With r2SCAN, we obtain for YAgS<sub>2</sub>O<sub>8</sub> (R-3) an electron density-of-states effective mass of 0.74 m_0, an electron effective density of states (Nc) at 300 K of 1.6e+19 cm^-3, a gap to the next-higher conduction band of 1.91 eV, a hole effective mass of 10 m_0, a DOS effective mass m*<sub>DOS</sub> (holes) of 22 m_0 and a 300 K effective density of valence-band states N<sub>V</sub> of 2.5e+21 cm^-3.